{"compound": "Hf3PTe3", "space_group": "P21/m", "system": "(010) surface, 9.6 Å film", "method": "HSE06 hybrid DFT", "remark": "doubtful: it includes the strain energy of another functional's geometry", "surface energy [J/m2]": 1.00}
{"compound": "(001)-oriented Ge3Si2 surface", "space_group": "I41/amd", "system": "7.0 Å thick hydrogen-passivated film", "method": "DFT (PBEsol)", "electron affinity [eV]": 3.36}